Nb2WMoS8 in P3m1, +2% biaxial strain in the (0001) plane; PBE+D3(BJ); volume: 19 Å³/atom
SbNb$_{2}$PO$_{10}$ in Pm, #6; DFT (PBE); volume: 15 Å³/atom
In2SeS in P-6m2; HSE06@PBE; theoretical smallest direct gap: 1.166 eV
MoTiBa$_{2}$O$_{6}$ in P4/mmm, #123, -2.4% uniaxial strain along [110]; DFT (PBEsol); volume: 13 Å³/atom
MoWS$_{3}$Se in P3m1, #156; PET-OMAD-S+D3(BJ) (machine-learned potential); volume: 17 Å³/atom
HfTi6N7 in I4/mmm, -2% biaxial strain in the (001) plane; PET-OMat-S (machine-learned potential); volume: 10 Å³/atom
HfCaO$_{2}$S in P4/mmm, #123, at 6 GPa; DFT (PBE) (remark: without LO-TO splitting); top optical phonon: 587 cm-1
K2TaNbO6 in P4/mmm; r2SCAN meta-GGA; volume: 13 Å³/atom
CdHf in P4/nmm, #129, on the lattice of TiCd; DFT (PBE); mean distance to the nearest neighbour: 2.906 Å; mean distance from the Hf site to its 12 nearest neighbours: 3.007 Å
NbZr$_{2}$HfO$_{8}$ in R-3m, #166, at 7.5 GPa; DFT (PBEsol); theoretical band gap: 0.0 eV
AlNiCo$_{2}$ in Fm-3m, #225, at 6 GPa; DFT (PBEsol); density of states within about 0.2 eV of the Fermi level: 0.892 states/eV per atom; mean Fermi velocity: 2.114 10⁵ m/s; spin polarisation near the Fermi level: -53.54 %; largest spin moment on one atom: 0.926 μB
BaCa3O4 in C2/m, -1.5% biaxial strain in the (010) plane; PBE+D3(BJ); theoretical band gap: 2.9 eV